Calculated properties

Formula	System	Method	Remark	Computed average energy of the I p in-gap band measured from the valence-band maximum [eV]	Computed iodine p gap-level bottom, from the VBM [eV]	Computed upper edge of the I p gap level relative to the VBM [eV]	Degree of filling of the iodine p level in the forbidden gap [%]	Share on I of the I p level in the gap [%]
SnO2 (P42/mnm) doped on the O site at an atomic ratio I/(I+O) of 3.12% (1.7×10²¹ cm⁻³)	periodic array of neutral dopants, at the undoped r2SCAN lattice, site symmetry m, no spin-orbit coupling	LAK on r2SCAN geometries	not checked against measurements; the host is distorted throughout the cell; another form is close in energy, and other methods may prefer it	0.45	0.28	0.55	100	32